Computed values

## SrBi$_2$O$_4$ (R-3m), uniaxial [11-20] strain of +3%
rVV10 results
remark: without LO-TO splitting
top optical phonon: 638 cm-1

## CuFeI$_4$ (I-4)
r2SCAN results
remark: not the ground state; without LO-TO splitting
top optical phonon: 225 cm-1

## SnSeTe (P-3m1), (0001) biaxial strain, ε = -3%
rVV10 results
remark: without LO-TO splitting
top optical phonon: 183 cm-1

## MgLaNO (Pmc21)
r2SCAN+D3(BJ)-ATM results
remark: without LO-TO splitting
top optical phonon: 543 cm-1

## fluorite-type PtSn$_2$ (Fm-3m), (111) biaxial strain, ε = +2%
PBEsol results
remark: without LO-TO splitting
top optical phonon: 144 cm-1

## AgAlSiS$_4$ (I-4), ε$_{biax}$ = +1% in the (001) plane, all other strains zero
N12 results
remark: without LO-TO splitting
top optical phonon: 527 cm-1

## TiMo2Al (F-43m)
EAM (force field) results
remark: without LO-TO splitting
top optical phonon: 272 cm-1

## Zr2VMoGa2 (P-4m2)
HSE06 results
remark: without LO-TO splitting
top optical phonon: 272 cm-1